Computed values

Q: What does PBEsol+SOC give for K₂Na₂HgAs₂ in R3̄m?
A: The ΔHf is -0.4 eV/atom.

Task: estimate the optB88-vdW result for TaNb₂Mo₃Al₂ in C2.
Answer: density of states N(E) averaged over approximately EF ± 0.2 eV 0.945 states/eV per atom

Q: What does DFT (PBEsol) give for VS in Cm (at the lattice parameters of NbS) (remark: doubtful)?
A: The total magnetic moment per atom is 0.0 Bohr magnetons per atom.

Q: What does DFT (PBEsol) give for PtPdSi4 in P4/mmm (at 15 GPa)?
A: The density of states N(E) averaged over approximately EF ± 0.2 eV is 0.215 states/eV per atom.

Q: What does DFT (PBEsol) give for Li₂BaSbP in I4mm?
A: The G_VRH is 32.89 GPa, the polycrystalline Young's modulus (Hill) is 77.23 GPa, the elastic tensor component C11 is 91.43 GPa, the elastic tensor component C12 is 17.54 GPa, the elastic tensor component C13 is 20.30 GPa and the elastic tensor component C33 is 61.38 GPa.

Q: What does PBEsol+D3(BJ) give for ZnAlAsSe in R3m?
A: The Debye temperature from elastic wave velocities is 313.5 K.

Task: estimate the HSE06 hybrid DFT result for Rb₄SSe in P4/mmm.
Answer: electron band mass 0.34 m_0

Q: What does DFT (PBEsol) give for YZrSn in P4/nmm (at the lattice parameters of YZrBi)?
A: The density of states N(E) averaged over approximately EF ± 0.2 eV is 0.886 states/eV per atom.

Q: What does DFT (PBEsol) give for Cu₂InCoSe₄ in I4̄2m (remark: without LO-TO splitting)?
A: The highest-frequency Γ mode without LO–TO splitting is 277 cm^-1.

Q: What does r2SCAN meta-GGA give for PtAl₇ in C2/m?
A: The mean atomic volume is 15 Å^3/atom.

Task: estimate the r2SCAN meta-GGA result for MgZrIrCo in F4̄3m (under biaxial strain of -1.5% in the (110) plane).
Answer: calculated Eg 0.0 eV

Task: estimate the HSE06 hybrid DFT result for PdPtBr₆ in R3̄ (at the lattice parameters of NiPtBr₆) (remark: doubtful: a missing or small moment may come from starting with too little spin, or none).
Answer: lowest zone-center optical phonon frequency (negative if imaginary) -45.81 cm^-1

Q: What does r2SCAN+D4 give for BeZn₂CdSe₄ in P4̄2m?
A: The average electronic part of the relative permittivity is 6.232 and the long-wavelength index of refraction (isotropic average) is 2.496.

Q: What does MACE-MPA-0 (machine-learned potential) give for TaRuIrAl in Pmmm?
A: The mean atomic volume is 15 Å^3/atom.

Task: estimate the DFT (PBEsol) result for Cd₂PbZnSTe₃ in Amm2.
Answer: ΔHf -0.3 eV/atom

Q: What does vdW-DF2 give for Pd3Rh in Pm-3m (on the lattice of Pd3Ag) (remark: doubtful)?
A: The mean carrier speed at the Fermi energy is 2.018 10⁵ m/s.